Relaxed structures from a DFT study of Sr on Al's site in ScAl7N8 (Cm)

They can include metastable forms and reference structures, such as a clean host or a free molecule. Learned potentials proposed many of the starting structures, and made any amorphous part.

A periodic cell (Al27N32Sc4Sr, charge -1), relaxed in r2SCAN with forces of up to 0.14 eV/Å left:
64
Lattice="-5.0116 6.3218 5.4805 5.0116 6.3218 -5.4805 -5.0257 6.3218 -5.484" pbc="T T T"
Al 0.126 11.02 -8.227
Al -2.543 9.433 -7.362
N -0.644 9.509 -7.414
Sr -2.438 12.644 -7.322
N -0.057 12.644 -7.283
Al 0.039 6.322 -5.466
N 1.993 6.322 -5.455
Sc 4.969 6.322 -5.478
Al -4.988 9.483 -5.458
N -3.04 9.504 -5.484
Sc -0.013 9.503 -5.479
N 2.053 9.543 -5.538
Al -4.987 15.806 -5.458
N -3.04 15.785 -5.484
N -3.167 12.645 -5.118
N -0.62 7.808 -4.563
Al -2.472 7.893 -4.593
Al 2.532 7.989 -4.59
N -5.609 7.996 -4.479
N -5.618 10.921 -4.459
Al -2.502 11.081 -4.462
N -0.594 11.177 -4.488
Al -2.502 14.208 -4.461
N -5.618 14.368 -4.459
N -5.608 17.293 -4.479
N 1.778 4.438 -2.933
N 1.779 8.207 -2.933
N -2.995 4.684 -2.787
Al -0.037 4.712 -2.784
Al -0.037 7.934 -2.785
N -2.996 7.96 -2.787
Al -4.885 7.946 -2.747
Al -4.985 11.033 -2.72
N -3.09 11.023 -2.658
Al 0.028 11.091 -2.724
Al -4.986 14.256 -2.72
N -3.09 14.265 -2.657
N -0.605 6.323 -1.974
Al -2.582 6.322 -1.865
Al -7.554 9.534 -1.882
N -5.656 9.457 -1.933
N -0.65 12.644 -1.935
N -0.54 3.129 -1.805
Al -2.421 3.168 -1.83
Al -2.421 9.476 -1.83
N -0.54 9.516 -1.806
Al -7.453 12.644 -1.822
N -5.537 12.644 -1.832
Al -2.528 12.644 -1.838
N -2.958 9.424 -0.058
Sc -0.129 6.323 0.045
Sc -5.024 9.463 0.003
N -8.009 12.644 -0.019
Al -4.854 6.323 0.068
N -2.909 6.323 0.064
Al -2.48 10.977 0.891
Al -7.483 11.074 0.887
N -5.631 11.158 0.918
Al -2.451 4.708 0.974
N -5.606 7.789 0.993
Al -2.451 7.937 0.974
N -3.082 4.811 2.766
N -3.082 7.834 2.767
Al -4.984 7.876 2.756

A periodic cell (Al27N32Sc4Sr, charge +1, atomic moments summing to 1.5 μB), relaxed in r2SCAN with forces of up to 0.16 eV/Å left:
64
Lattice="-5.0116 6.3218 5.4805 5.0116 6.3218 -5.4805 -5.0257 6.3218 -5.484" pbc="T T T"
Al 0.13 10.971 -8.246
Sr -2.457 12.644 -7.468
N -0.648 9.503 -7.412
Al -2.529 9.379 -7.319
N -0.075 12.644 -7.28
Al 0.025 6.323 -5.457
Al -4.994 9.491 -5.454
N -3.046 9.49 -5.47
Sc -0.023 9.499 -5.472
N 2.044 9.547 -5.527
Al -4.994 15.797 -5.453
N -3.045 15.799 -5.471
N 1.984 6.322 -5.431
N -3.08 12.644 -5.219
Al -2.48 7.885 -4.582
Al 2.545 7.996 -4.639
N -0.622 7.809 -4.534
N -5.615 7.994 -4.473
N -5.619 10.936 -4.461
Al -2.498 11.082 -4.473
N -0.595 11.167 -4.481
Al -2.498 14.206 -4.473
N -5.619 14.352 -4.461
N -5.615 17.294 -4.474
N 1.773 4.368 -2.948
N 1.773 8.278 -2.948
N -3 4.724 -2.752
Al -0.072 4.693 -2.77
N -3 7.921 -2.752
Al -4.881 7.995 -2.766
Al -0.073 7.952 -2.77
Al -4.989 11.046 -2.719
N -3.095 11.027 -2.668
Al 0.014 11.097 -2.719
Al -4.989 14.243 -2.718
N -3.095 14.262 -2.668
N -0.526 6.322 -1.963
N -5.659 9.464 -1.931
N -0.659 12.644 -1.926
N -0.55 3.129 -1.802
Al -2.436 3.158 -1.825
Al -2.46 6.322 -1.85
Al -2.436 9.487 -1.826
N -0.55 9.516 -1.802
Al -7.54 9.588 -1.838
Al -7.454 12.644 -1.818
N -5.542 12.644 -1.818
Al -2.534 12.644 -1.837
N -2.941 6.322 0.021
N -2.967 9.419 -0.047
Sc -5.035 9.468 0.009
N -8 12.644 -0.014
Sc -0.029 12.644 -0.005
Al -4.879 6.323 0.122
Sc -0.057 6.322 0.062
Al -2.466 10.97 0.842
Al -7.491 11.082 0.898
N -5.633 11.158 0.946
Al -2.452 4.724 0.963
N -5.606 7.8 0.999
Al -2.452 7.921 0.963
N -3.092 4.814 2.753
N -3.091 7.831 2.753
Al -4.998 7.87 2.762

A periodic cell (Al27N32Sc4Sr, charge +3), relaxed in r2SCAN with forces of up to 0.91 eV/Å left:
64
Lattice="-5.0116 6.3218 5.4805 5.0116 6.3218 -5.4805 -5.0257 6.3218 -5.484" pbc="T T T"
Al 0.12 11.022 -8.233
N -0.66 9.523 -7.424
Al -2.487 9.342 -7.163
Sr -2.122 13.277 -6.758
N -3.577 11.603 -6.103
Sc -4.98 6.345 -5.503
Sc 0 9.494 -5.478
N 2.055 9.529 -5.484
Al -4.967 15.818 -5.493
N -3.011 15.805 -5.525
N -3.043 9.239 -5.392
Al -4.984 9.402 -5.446
N -0.553 7.79 -4.565
N -0.674 11.216 -4.552
Al -2.391 7.772 -4.522
Al 2.524 7.947 -4.548
N -5.635 7.95 -4.486
Al -2.521 10.808 -4.531
N -5.567 10.898 -4.498
N -5.526 14.362 -4.498
N -5.604 17.314 -4.484
Al -2.356 14.707 -4.207
N 1.801 8.158 -2.879
N -2.983 4.627 -2.818
Al -0.021 7.935 -2.784
Al -4.848 7.986 -2.814
N -3.004 8.005 -2.782
N -3.083 11.068 -2.757
Al -0.007 11.125 -2.763
Al -0.244 4.819 -2.688
Al -4.982 11.053 -2.746
Al -5.001 14.258 -2.727
N -3.107 14.278 -2.641
N -0.817 6.415 -2.027
N -5.674 9.465 -1.961
Al -7.578 9.623 -1.954
Al -2.75 6.356 -1.889
Al -2.393 9.495 -1.881
N -5.535 12.649 -1.857
Al -7.441 12.666 -1.851
Al -2.495 12.663 -1.896
N -0.629 12.675 -1.949
N -0.542 3.127 -1.825
N 1.511 4.695 -1.792
N -4.903 6.332 -1.793
N -0.521 9.555 -1.83
Al -2.436 3.187 -1.743
Sc -0.438 6.315 -0.075
Sc -4.966 9.482 -0.058
N -2.913 9.478 -0.04
N -7.934 12.599 -0.036
Al -4.96 12.643 -0.014
N -3.024 12.663 -0.033
Al -4.74 6.297 0.109
N -2.831 6.348 0.108
Al -2.334 11.084 0.566
N -5.655 7.79 0.945
Al -7.416 11.105 0.88
Al -2.43 4.684 0.981
Al -2.387 8.002 0.994
N -5.523 11.129 0.966
N -3.109 4.861 2.715
N -3.071 7.93 2.744
Al -4.962 7.887 2.75

A periodic cell (Al27N32Sc4Sr, charge +3, atomic moments summing to 1.4 μB), relaxed in r2SCAN with forces of up to 0.60 eV/Å left:
64
Lattice="-5.0116 6.3218 5.4805 5.0116 6.3218 -5.4805 -5.0257 6.3218 -5.484" pbc="T T T"
Al 0.118 11.025 -8.22
N -0.646 9.506 -7.414
Al -2.476 9.341 -7.195
Sr -2.143 13.235 -6.813
N -3.599 11.49 -6.343
Sc -4.999 6.345 -5.492
Al 0.047 6.329 -5.48
N 1.987 6.346 -5.492
Al -5.004 9.446 -5.452
Sc 0.016 9.498 -5.473
N 2.06 9.534 -5.493
Al -4.978 15.821 -5.48
N -3.02 15.803 -5.517
N -3.049 9.293 -5.412
N -0.571 7.803 -4.561
Al -2.407 7.793 -4.528
N -5.624 7.971 -4.484
Al 2.529 7.965 -4.542
Al -2.489 10.775 -4.458
N -5.603 10.907 -4.461
N -0.68 11.218 -4.544
N -5.519 14.338 -4.504
N -5.607 17.313 -4.469
Al -2.357 14.687 -4.219
N 1.788 8.198 -2.888
N -2.986 4.632 -2.816
Al -0.028 7.944 -2.781
Al -4.838 7.99 -2.806
N -2.99 8.012 -2.774
Al -0.226 4.787 -2.702
Al -5.006 11.044 -2.725
N -3.099 11.065 -2.732
Al -0.008 11.129 -2.741
Al -4.998 14.246 -2.726
N -3.108 14.269 -2.65
N 1.716 4.745 -2.071
N -0.779 6.392 -2.019
Al -2.743 6.348 -1.883
N -5.679 9.452 -1.939
Al -7.583 9.639 -1.945
Al -2.501 12.665 -1.873
N -0.638 12.678 -1.941
N -0.553 3.135 -1.827
Al -2.436 3.185 -1.754
N -4.904 6.339 -1.789
Al -2.399 9.495 -1.836
N -0.534 9.556 -1.817
N -5.538 12.647 -1.841
Al -7.446 12.673 -1.842
Sc -0.409 6.277 -0.06
Sc -4.968 9.476 -0.04
N -2.914 9.489 -0.002
N -7.95 12.617 -0.028
Al -4.739 6.299 0.104
N -2.822 6.346 0.108
Al -2.357 11.095 0.654
N -5.655 7.78 0.946
Al -7.43 11.111 0.883
Al -2.443 4.685 1.001
Al -2.384 7.99 1.001
N -5.537 11.132 0.96
N -3.121 4.874 2.734
N -3.077 7.925 2.749
Al -4.974 7.89 2.757

A periodic cell (Al27N32Sc4Sr, atomic moments summing to 0.8 μB), relaxed in r2SCAN with forces of up to 0.17 eV/Å left:
64
Lattice="-5.0116 6.3218 5.4805 5.0116 6.3218 -5.4805 -5.0257 6.3218 -5.484" pbc="T T T"
Al 0.121 11.026 -8.215
Sr -2.515 12.653 -7.458
N -0.639 9.504 -7.411
Al -2.52 9.396 -7.328
N -0.129 12.644 -7.286
Al 0.037 6.323 -5.459
Sc 4.986 6.322 -5.466
N -3.038 9.498 -5.477
Sc -0.016 9.51 -5.474
N 2.05 9.549 -5.532
N -3.037 15.792 -5.478
N 1.993 6.324 -5.432
Al -4.986 9.487 -5.447
Al -4.986 15.802 -5.447
N -3.116 12.644 -5.21
Al -2.473 7.894 -4.58
Al 2.553 8 -4.627
N -0.614 7.811 -4.549
N -5.609 7.997 -4.469
N -5.616 10.931 -4.459
Al -2.494 11.09 -4.478
N -0.592 11.174 -4.478
Al -2.494 14.197 -4.478
N -5.616 14.358 -4.46
N -5.609 17.292 -4.469
N 1.768 4.373 -2.943
N 1.762 8.282 -2.95
N -2.995 4.696 -2.771
Al -0.079 4.699 -2.771
Al -0.087 7.947 -2.771
N -2.993 7.951 -2.771
Al -4.889 7.94 -2.735
Al -4.983 11.038 -2.72
N -3.089 11.034 -2.668
Al 0.019 11.099 -2.718
Al -4.983 14.252 -2.72
N -3.089 14.255 -2.668
N -0.574 6.323 -1.967
Al -2.565 6.323 -1.85
N -5.651 9.462 -1.932
N -0.65 12.645 -1.915
N -0.545 3.125 -1.796
Al -2.432 3.16 -1.834
Al -2.433 9.487 -1.832
N -0.546 9.521 -1.796
Al -7.532 9.576 -1.847
Al -7.444 12.646 -1.811
N -5.533 12.645 -1.822
Al -2.525 12.645 -1.834
N -2.963 9.42 -0.05
Sc -0.095 6.323 0.049
Sc -5.03 9.457 0.006
N -7.994 12.645 -0.009
Al -4.888 6.322 0.058
N -2.929 6.323 0.054
Al -2.46 10.969 0.859
Al -7.483 11.075 0.902
N -5.624 11.156 0.932
Al -2.451 4.724 0.969
N -5.604 7.792 1.004
Al -2.451 7.923 0.969
N -3.087 4.818 2.762
N -3.086 7.829 2.763
Al -4.992 7.869 2.763

A periodic cell (Al27N32Sc4Sr, charge +2, atomic moments summing to 2.2 μB), relaxed in r2SCAN with forces of up to 0.19 eV/Å left:
64
Lattice="-5.0116 6.3218 5.4805 5.0116 6.3218 -5.4805 -5.0257 6.3218 -5.484" pbc="T T T"
Al 0.127 10.964 -8.261
N -0.648 9.51 -7.415
Sr -2.483 12.644 -7.405
Al -2.512 9.367 -7.304
N -0.113 12.644 -7.282
Al 0.024 6.322 -5.464
Al -4.987 9.5 -5.456
N -3.041 9.501 -5.472
Sc -0.021 9.507 -5.477
N 2.048 9.541 -5.521
Al -4.987 15.789 -5.456
N -3.042 15.788 -5.473
N 1.985 6.323 -5.437
Sc -5.096 12.644 -5.404
N -3.098 12.644 -5.194
Al 2.571 7.98 -4.671
Al -2.478 7.888 -4.587
N -0.621 7.812 -4.539
N -5.603 7.995 -4.487
N -5.622 10.934 -4.457
Al -2.494 11.08 -4.461
N -0.593 11.166 -4.476
Al -2.494 14.208 -4.461
N -5.622 14.355 -4.457
N -5.603 17.293 -4.487
N 1.77 4.375 -2.97
N 1.77 8.27 -2.97
N -3.005 4.73 -2.75
Al -0.108 4.704 -2.774
N -3.005 7.915 -2.75
Al -0.108 7.941 -2.774
Al -4.885 8.002 -2.781
Al -4.986 11.045 -2.718
N -3.093 11.021 -2.664
Al 0.007 11.094 -2.713
Al -4.986 14.243 -2.718
N -3.093 14.267 -2.664
N -0.526 6.322 -1.954
N -5.659 9.457 -1.934
N -0.657 12.644 -1.924
N -0.546 3.143 -1.806
Al -2.438 3.16 -1.822
Al -2.466 6.322 -1.849
Al -2.437 9.485 -1.822
N -0.546 9.502 -1.806
Al -7.523 9.6 -1.824
Al -7.447 12.644 -1.829
N -5.539 12.644 -1.825
Al -2.533 12.644 -1.843
N -2.944 6.323 0.025
N -2.963 9.426 -0.04
Sc -5.032 9.459 0.003
N -7.981 12.644 -0.021
Sc -0.008 12.644 -0.004
Al -4.88 6.323 0.138
Al -2.441 10.987 0.81
Al -7.489 11.079 0.894
N -5.632 11.155 0.941
Al -2.452 4.713 0.968
N -5.605 7.801 1.004
Al -2.452 7.932 0.968
N -3.098 4.798 2.757
N -3.098 7.847 2.757
Al -5.004 7.873 2.768

A periodic cell (Al27N32Sc4Sr, charge -1), relaxed in r2SCAN with forces of up to 0.13 eV/Å left:
64
Lattice="-5.0116 6.3218 5.4805 5.0116 6.3218 -5.4805 -5.0257 6.3218 -5.484" pbc="T T T"
Al 0.025 11.036 -8.164
N -0.653 9.454 -7.421
Al -2.527 9.474 -7.326
Al -2.475 12.642 -7.305
N -0.558 12.642 -7.289
Al -2.527 15.811 -7.326
N 2.485 6.32 -5.472
N 2.058 9.439 -5.464
Al -4.973 9.462 -5.468
N -3.066 9.509 -5.488
Sc -0.029 9.518 -5.464
N -2.992 12.642 -5.487
Al -4.971 15.823 -5.467
N -3.064 15.776 -5.486
N -5.628 10.92 -4.573
Al -2.483 11.079 -4.552
Al -2.483 14.203 -4.552
N -5.627 14.364 -4.573
Al -2.55 7.935 -4.498
Al 2.667 7.93 -4.513
N -0.612 11.189 -4.509
N -5.502 8.019 -4.441
N -5.502 17.265 -4.441
N -0.75 8.13 -4.289
Al -5.022 11.033 -2.827
Al 0.028 11.066 -2.765
Al -5.021 14.252 -2.827
N -3.108 4.718 -2.653
Al 0.01 4.692 -2.665
N 1.935 4.754 -2.732
Al -4.987 7.926 -2.682
N -3.109 7.922 -2.653
Al 0.01 7.949 -2.666
N 1.935 7.887 -2.732
N -3.09 11.06 -2.732
N -3.088 14.224 -2.731
N -5.692 12.643 -2.243
N -0.541 12.642 -2.006
N -0.611 6.321 -1.936
N -5.665 9.509 -1.94
Al -7.516 12.642 -1.905
Al -2.4 12.642 -1.88
Al -2.445 3.135 -1.806
N -0.538 3.097 -1.773
Al -2.504 6.32 -1.832
Al -2.445 9.505 -1.808
N -0.537 9.543 -1.771
Al -4.985 6.321 0.024
N -3.029 6.321 0.023
Sc -0.035 6.319 0.022
Sc -5.04 9.444 0.016
N -2.954 9.523 0.015
N -7.934 12.643 -0.008
Sr -4.953 12.642 -0.003
Sc -0.084 12.641 -0.009
Al -2.467 4.705 0.931
Al -2.467 7.937 0.931
N -5.623 7.774 0.971
Al -7.562 11.029 0.982
Al -2.345 11.031 0.967
N -5.762 10.833 1.191
N -3.105 4.716 2.721
Al -4.983 7.896 2.715
N -3.104 7.924 2.722

A periodic cell (Al27N32Sc4Sr, charge +1, atomic moments summing to 1.5 μB), relaxed in r2SCAN with forces of up to 0.13 eV/Å left:
64
Lattice="-5.0116 6.3218 5.4805 5.0116 6.3218 -5.4805 -5.0257 6.3218 -5.484" pbc="T T T"
Al 0.019 11.054 -8.157
N -0.655 9.462 -7.413
Al -2.533 9.476 -7.315
Al -2.47 12.642 -7.293
N -0.556 12.642 -7.275
Al -2.533 15.809 -7.315
Sc -4.962 6.32 -5.465
N 2.419 6.32 -5.468
N 2.056 9.449 -5.465
Al -4.977 9.457 -5.478
N -3.064 9.5 -5.471
Sc -0.023 9.541 -5.455
N -3 12.642 -5.479
Al -4.977 15.827 -5.478
N -3.064 15.784 -5.472
N -5.643 10.919 -4.561
Al -2.486 11.084 -4.554
Al -2.486 14.201 -4.554
N -5.643 14.365 -4.561
N -5.528 7.987 -4.458
Al -2.503 7.951 -4.485
Al 2.642 7.976 -4.478
N -0.621 11.194 -4.478
N -5.528 17.297 -4.458
N -0.693 8.081 -4.319
Al -4.986 10.948 -2.854
Al -4.986 14.337 -2.854
N -3.109 4.721 -2.672
Al 0.021 4.71 -2.668
N 1.941 4.754 -2.717
Al -4.993 7.908 -2.676
N -3.109 7.92 -2.672
Al 0.021 7.93 -2.668
N 1.94 7.887 -2.717
Al 0.011 11.049 -2.744
N -3.092 11.058 -2.719
N -3.092 14.227 -2.719
N -5.706 12.642 -2.368
N -0.62 6.32 -1.93
N -5.666 9.5 -1.932
Al -7.586 12.642 -1.937
Al -2.404 12.642 -1.927
N -0.552 12.642 -1.93
N -0.539 3.117 -1.774
Al -2.442 3.152 -1.801
Al -2.51 6.32 -1.828
Al -2.442 9.489 -1.802
N -0.538 9.524 -1.774
Sr -5.014 12.641 -0.126
Al -4.992 6.321 0.041
N -3.038 6.32 0.028
Sc -0.04 6.32 0.015
Sc -5.034 9.423 0.025
N -2.956 9.514 0.016
N -7.843 12.642 -0.03
Al -2.488 4.713 0.93
Al -2.488 7.928 0.93
N -5.633 7.769 1.002
Al -7.515 11.011 0.996
Al -2.37 10.986 1.002
N -5.704 10.881 1.162
N -3.117 4.72 2.728
Al -5 7.913 2.737
N -3.117 7.921 2.729

A periodic cell (Al27N32Sc4Sr, charge +3, atomic moments summing to 1.4 μB), relaxed in r2SCAN with forces of up to 0.85 eV/Å left:
64
Lattice="-5.0116 6.3218 5.4805 5.0116 6.3218 -5.4805 -5.0257 6.3218 -5.484" pbc="T T T"
Al 0.02 11.052 -8.06
N -0.646 9.51 -7.369
Al -2.484 9.428 -7.291
N -0.551 12.606 -7.251
Al -2.436 12.676 -7.274
Al -2.516 15.784 -7.328
Sc 4.78 6.384 -5.524
N -3.089 9.508 -5.489
N -2.998 12.641 -5.474
Al -4.973 15.746 -5.458
N -2.994 15.789 -5.452
N -3.009 6.323 -5.415
N 2.429 6.289 -5.426
Al -4.999 9.437 -5.415
Sc 0.018 9.471 -5.43
N 2.099 9.457 -5.445
Sc -5.07 12.676 -5.378
Sr -0.005 6.049 -4.675
Al -2.426 11.069 -4.569
Al -2.568 7.943 -4.477
Al 2.632 7.935 -4.489
N -5.607 10.944 -4.494
N -0.557 11.182 -4.513
Al -2.454 14.184 -4.527
N -5.656 14.358 -4.468
N -5.529 8.023 -4.408
N -5.33 17.262 -4.427
N -0.745 8.089 -4.255
Al -4.842 10.657 -2.869
N -3.007 10.977 -2.76
Al -4.958 14.405 -2.77
N -3.071 4.707 -2.655
N 1.972 4.738 -2.743
Al -4.948 7.788 -2.676
N 1.909 7.874 -2.716
Al 0.019 11.066 -2.75
N -3.092 14.207 -2.712
N -3.081 7.883 -2.638
Al 0.021 7.997 -2.605
Al 0.254 4.662 -2.149
N -0.568 6.264 -1.957
N -0.58 12.658 -2.031
N -5.647 9.295 -1.911
Al -2.474 12.596 -1.851
Al -2.455 3.128 -1.786
N -0.552 3.096 -1.79
Al -2.484 6.297 -1.809
Al -2.425 9.457 -1.781
Al -7.725 12.668 -1.797
N -5.799 12.976 -1.814
N -0.527 9.531 -1.718
N -5.251 11.851 -1.505
Al -4.946 6.336 0.043
N -2.987 6.322 0.041
N -3.008 9.532 0.041
Sc -5.109 9.555 -0.041
N -5.582 7.878 0.932
Al -2.471 4.717 0.976
Al -2.519 7.933 0.963
Al -2.273 10.996 0.967
Al -8.251 11.062 0.977
Al -4.992 7.894 2.696
N -3.074 4.733 2.785
N -3.121 7.92 2.755

A periodic cell (Al27N32Sc4Sr, atomic moments summing to 0.7 μB), relaxed in r2SCAN with forces of up to 0.26 eV/Å left:
64
Lattice="-5.0116 6.3218 5.4805 5.0116 6.3218 -5.4805 -5.0257 6.3218 -5.484" pbc="T T T"
Al 0.023 11.035 -8.155
N -0.656 9.445 -7.402
Al -2.534 9.476 -7.318
Al -2.471 12.636 -7.3
N -0.557 12.636 -7.283
Al -2.534 15.797 -7.317
N 2.449 6.315 -5.463
Sc 4.918 6.315 -5.46
N 2.063 9.439 -5.466
Al -4.972 9.457 -5.467
N -3.064 9.504 -5.474
N -2.987 12.636 -5.478
Al -4.972 15.816 -5.468
N -3.065 15.768 -5.473
Sc -0.019 9.516 -5.448
N -5.641 10.93 -4.558
N -5.641 14.343 -4.558
Al -2.533 7.929 -4.496
Al 2.65 7.923 -4.507
Al -2.476 11.078 -4.545
N -0.611 11.181 -4.495
Al -2.476 14.195 -4.545
N -5.513 8.026 -4.432
N -5.513 17.247 -4.433
N -0.72 8.077 -4.319
Al -4.984 10.944 -2.852
Al -4.984 14.328 -2.852
Al 0.018 11.05 -2.752
N -3.11 4.714 -2.663
Al 0.015 4.702 -2.682
N 1.937 4.748 -2.722
Al -4.989 7.916 -2.674
N -3.11 7.915 -2.664
Al 0.016 7.926 -2.683
N 1.938 7.881 -2.721
N -3.089 11.06 -2.714
N -3.089 14.213 -2.715
N -5.735 12.636 -2.375
N -0.524 12.636 -1.983
N -0.615 6.314 -1.928
N -5.668 9.507 -1.919
Al -7.633 12.636 -1.914
Al -2.378 12.636 -1.863
Al -2.437 3.144 -1.803
N -0.53 3.109 -1.77
Al -2.507 6.315 -1.834
Al -2.439 9.485 -1.802
N -0.531 9.518 -1.771
Sr -5.012 12.636 -0.117
Al -4.989 6.314 0.03
N -3.035 6.315 0.023
Sc -0.025 6.315 0.003
Sc -5.032 9.432 0.036
N -2.949 9.514 0.016
N -7.917 12.635 -0.024
Al -2.487 4.701 0.924
Al -2.488 7.929 0.925
N -5.622 7.767 0.986
Al -7.544 11.02 0.986
Al -2.361 11.029 0.975
N -5.732 10.873 1.162
N -3.108 4.707 2.721
Al -4.993 7.899 2.728
N -3.108 7.922 2.721

A periodic cell (Al27N32Sc4Sr, charge +2, atomic moments summing to 2.2 μB), relaxed in r2SCAN with forces of up to 0.20 eV/Å left:
64
Lattice="-5.0116 6.3218 5.4805 5.0116 6.3218 -5.4805 -5.0257 6.3218 -5.484" pbc="T T T"
Al 0.014 11.052 -8.155
N -0.651 9.458 -7.409
Al -2.528 9.476 -7.315
Al -2.465 12.643 -7.288
N -0.555 12.642 -7.276
Al -2.528 15.809 -7.315
Sc -4.966 6.32 -5.465
N 2.459 6.32 -5.467
N 2.046 9.441 -5.465
Al -4.971 9.466 -5.472
N -3.058 9.507 -5.47
Sc -0.028 9.547 -5.463
N -3.024 12.642 -5.482
Al -4.97 15.818 -5.472
N -3.058 15.777 -5.471
N -5.642 10.94 -4.567
Al -2.49 11.094 -4.551
Al -2.49 14.191 -4.551
N -5.642 14.344 -4.566
N -5.509 7.995 -4.46
Al -2.552 7.957 -4.478
Al 2.66 7.979 -4.479
N -0.618 11.189 -4.481
N -5.509 17.289 -4.46
N -0.725 8.081 -4.301
Al -4.982 10.952 -2.856
Al -4.983 14.333 -2.856
N -3.118 4.714 -2.665
Al 0.04 4.683 -2.657
N 1.943 4.756 -2.722
Al -4.998 7.91 -2.675
N -3.118 7.927 -2.665
N 1.943 7.886 -2.722
Al 0.039 7.958 -2.657
N -3.091 11.063 -2.714
Al 0.021 11.057 -2.744
N -3.092 14.221 -2.714
N -5.713 12.642 -2.346
N -0.633 6.32 -2.011
N -5.662 9.504 -1.929
Al -7.591 12.642 -1.932
Al -2.391 12.642 -1.928
N -0.54 12.642 -1.932
Al -2.449 3.148 -1.802
N -0.538 3.115 -1.776
Al -2.543 6.32 -1.843
Al -2.449 9.492 -1.802
N -0.537 9.525 -1.776
Sr -4.973 12.643 -0.075
Al -4.989 6.32 0.039
N -3.028 6.32 0.018
Sc -0.062 6.32 -0.032
Sc -5.039 9.414 0.017
N -2.965 9.522 0.016
N -7.831 12.642 -0.011
Al -2.493 4.71 0.926
Al -2.493 7.93 0.926
N -5.629 7.773 1
Al -7.564 11.005 1.003
Al -2.351 10.984 1.002
N -5.736 10.882 1.179
N -3.107 4.717 2.728
Al -4.991 7.905 2.736
N -3.107 7.924 2.728

A periodic cell (Al27N32Sc4Sr, charge -1), relaxed in r2SCAN with forces of up to 0.12 eV/Å left:
64
Lattice="-5.0116 6.3218 5.4805 5.0116 6.3218 -5.4805 -5.0257 6.3218 -5.484" pbc="T T T"
Al 0.003 10.975 -8.191
N -0.66 9.405 -7.464
Al -2.523 9.466 -7.355
Al -2.49 12.562 -7.254
Al -2.587 15.875 -7.268
N -0.662 12.27 -7.081
N -2.915 6.35 -5.494
N -3.028 9.478 -5.486
Sc -0.047 9.54 -5.535
N 2.003 9.53 -5.519
Sc -5.052 12.623 -5.441
N -3.011 12.637 -5.429
Al 0.009 12.568 -5.393
Al -4.998 15.816 -5.413
N -3.082 15.817 -5.408
Al -2.358 7.897 -4.556
Al 2.472 7.915 -4.627
N -0.473 7.842 -4.533
N -5.608 10.916 -4.476
Al -2.491 11.066 -4.517
Al -2.48 14.211 -4.543
N -5.624 14.317 -4.502
N -5.615 17.316 -4.475
N -0.627 11.117 -4.414
N 1.918 4.723 -2.752
Al 0.042 4.772 -2.754
Al -4.976 14.236 -2.76
N -3.086 4.754 -2.725
Sr -5.041 7.908 -2.717
N -2.678 7.926 -2.73
Al 0.033 7.896 -2.726
N 2.015 7.888 -2.716
N -3.094 11.033 -2.71
Al -5.004 11.112 -2.703
Al 0.033 11.086 -2.718
N -3.073 14.242 -2.728
N -0.651 12.641 -1.983
N -0.539 3.195 -1.906
N -0.529 6.304 -1.903
N -5.545 12.709 -1.851
Al -2.447 3.177 -1.842
Al -2.413 6.316 -1.838
Al -2.344 9.498 -1.811
N -0.435 9.516 -1.776
Al -2.517 12.641 -1.847
Al -7.449 12.661 -1.847
N -5.798 9.835 -1.706
Al 0.027 3.167 -0.075
N -3.018 6.316 0.012
N -2.926 9.485 -0.011
Al -4.992 12.649 -0.009
N -3.075 12.606 -0.016
Sc -5.017 9.544 0.063
N -0.728 1.659 0.577
Al -2.471 4.712 0.948
Al -2.475 7.916 0.935
Al -7.485 11.1 0.946
Al -2.461 11.059 0.936
N -5.613 7.794 0.954
N -5.622 11.22 1.013
N -3.103 4.797 2.741
Al -5.013 7.884 2.722
N -3.108 7.886 2.737
Sc -4.993 6.304 5.405

A periodic cell (Al27N32Sc4Sr, charge +1, atomic moments summing to 1.5 μB), relaxed in r2SCAN with forces of up to 0.34 eV/Å left:
64
Lattice="-5.0116 6.3218 5.4805 5.0116 6.3218 -5.4805 -5.0257 6.3218 -5.484" pbc="T T T"
Al 0.021 10.92 -8.236
N -0.675 9.414 -7.441
Al -2.546 9.462 -7.355
Al -2.543 12.562 -7.267
Al -2.589 15.88 -7.283
N -0.667 12.207 -7.063
Al 0.019 6.327 -5.481
N -3.038 9.488 -5.486
Sc -0.036 9.517 -5.517
N 2.011 9.519 -5.51
Sc -5.051 12.65 -5.447
N -3.003 12.64 -5.449
Al -4.997 15.812 -5.423
N -3.076 15.816 -5.433
Al 0.034 12.578 -5.336
Al -2.384 7.897 -4.643
Al 2.515 7.92 -4.622
N -0.51 7.831 -4.494
N -5.604 10.952 -4.492
Al -2.5 11.072 -4.527
Al -2.483 14.217 -4.546
N -5.626 14.327 -4.495
N -5.621 17.314 -4.489
N -0.633 11.117 -4.436
Al 0.026 4.768 -2.757
Al -4.978 14.235 -2.755
N -3.093 4.744 -2.732
N 1.907 4.726 -2.75
N -2.633 7.912 -2.736
Al 0.103 7.901 -2.733
N 2.059 7.887 -2.716
N -3.095 11.038 -2.72
Al -4.997 11.137 -2.731
Al 0.031 11.092 -2.728
N -3.082 14.245 -2.737
Sr -5.039 7.861 -2.619
N -0.658 12.641 -1.989
N -0.541 3.196 -1.889
N -0.548 6.338 -1.93
Al -7.461 12.661 -1.854
Al -2.445 3.16 -1.836
Al -2.41 6.24 -1.803
N -0.438 9.492 -1.803
Al -2.333 9.565 -1.786
N -5.774 9.821 -1.756
N -5.553 12.707 -1.837
Al -2.524 12.654 -1.85
Al 0.025 3.178 -0.056
Sc -0.002 12.64 -0.077
N -3.027 6.322 0.007
N -2.937 9.484 -0.017
N -3.069 12.627 -0.008
N -7.95 12.661 -0.021
Sc -5.019 9.557 0.071
N -0.666 1.675 0.687
Al -2.465 4.709 0.949
N -5.612 7.807 0.944
Al -2.475 7.924 0.945
Al -7.494 11.094 0.932
Al -2.47 11.068 0.934
N -5.631 11.218 1.009
N -3.108 4.792 2.735
Al -5.018 7.892 2.727
N -3.116 7.886 2.735
